Calculated properties

formula; symmetry; system; method; remark; result
AsInSe3; Cmc2_1, no. 36; -; r2SCAN+rVV10; -; "As–Se nearest-neighbor distance 2.47 Å; In–Se nearest-neighbor distance 2.72 Å"
Al2GaN3; Cm, no. 8; -; DFT (r2SCAN); -; "NLO coefficient d_powder 1.08 pm/V; d_max for E(2ω) ∥ E(ω) 1.43 pm/V; Miller coefficient 0.024 pm/V"
C6H8BKN4; Cmc2_1, no. 36; -; r2SCAN+rVV10 and r2SCAN; -; "centre of the most intense infrared absorption band 2476 1/cm; maximum IR mode intensity 410 km/mol; summed IR intensity ΣI_IR 2706 km/mol; maximum polar-mode LO frequency ω_LO 3243 1/cm"
WCoB; Pnma; electrons; r2SCAN + spin-orbit coupling; The undoped crystal's own electrons and holes change the coefficient by 10 μV/K or more up to 10²¹ per cm³ at 300 K, up to 10²¹ at 600 K and up to 10²¹ at 900 K, and the second set's often at heavier doping and lower temperature too. Those values hang on the overlap, and on giving electrons and holes the same relaxation time. r2SCAN can close a real gap. HSE06 gives these bands no gap; "highest power factor normalised by the relaxation time at 300 K 0.56 ×10¹⁰ W/(m K² s); highest power factor normalised by the relaxation time at 600 K 2.5 ×10¹⁰ W/(m K² s); highest power factor normalised by the relaxation time at 900 K 3.6 ×10¹⁰ W/(m K² s)"
Bi3Sr2; Pnna, no. 52; valence-band holes; r2SCAN + spin-orbit coupling; The undoped crystal's own electrons and holes change the coefficient by 10 μV/K or more up to 10²¹ per cm³ at 300 K, up to 10²¹ at 600 K and up to 10²¹ at 900 K, and the second set's often at heavier doping and lower temperature too. Those values, of which some even have their sign reversed, hang on the overlap, and on giving electrons and holes the same relaxation time. r2SCAN can close a real gap. HSE06 gives these bands no gap; "thermoelectric power at 300 K and a carrier density of 1e+18 cm⁻³ -8 μV K⁻¹; thermoelectric power at 300 K and a carrier density of 1e+19 cm⁻³ -8 μV K⁻¹; thermoelectric power at 300 K and a carrier density of 1e+20 cm⁻³ -8 μV K⁻¹; thermoelectric power at 300 K and a carrier density of 1e+21 cm⁻³ -4 μV K⁻¹"
BiO7Sr4; P2_1, no. 4; at 300 kelvin; DFT (r2SCAN); -; "cutoff frequency for 50% of the phonon heat transport 36 1/cm; cutoff frequency for 90% of the phonon heat transport 112 1/cm"
Rb2TiBr6; Fm-3m; -; r2SCAN + spin-orbit coupling; -; undoped electrical conductivity over relaxation time at 900 K 0.00091 ×10¹⁸ per Ω m s
Cu2HgS4Si; I-42m, no. 121; -; HSE06 + spin-orbit coupling; -; "S_a (undoped, 900 K) -569 μV K⁻¹; intrinsic Seebeck coefficient along the c axis at 900 K -417 μV K⁻¹"
AlCo2Si2; P-3m1, no. 164; -; DFT (r2SCAN); -; "dν/dP of the highest-wavenumber mode 3.7 cm-1/GPa; Gruneisen parameter of the highest phonon mode 1.62; minimum mode Grüneisen parameter γ_min (ω ≥ 50 cm-1) 1.32; K 195 GPa"
CaCrLaO6Ti; Pc, no. 7; -; r2SCAN+U and HSE06; -; C46 2.2 GPa
Ca2N8Si5; Cc, no. 9; valence-band holes; r2SCAN + spin-orbit coupling; -; "thermoelectric power at 300 K and a carrier density of 1e+18 cm⁻³ 695 μV K⁻¹; thermoelectric power at 300 K and a carrier density of 1e+19 cm⁻³ 497 μV K⁻¹; thermoelectric power at 300 K and a carrier density of 1e+20 cm⁻³ 299 μV K⁻¹; thermoelectric power at 300 K and a carrier density of 1e+21 cm⁻³ 110 μV K⁻¹"
ordered Mg0.5Zn0.5S; Pmc2_1, no. 26; -; DFT (r2SCAN); signs depend on the cell's orientation; "piezoelectric strain tensor component d15 -8.5 pC/N; piezoelectric strain tensor component d24 -6.8 pC/N; piezoelectric strain tensor component d31 -2.5 pC/N; piezoelectric strain tensor component d32 -3.3 pC/N; piezoelectric strain tensor component d33 5.6 pC/N"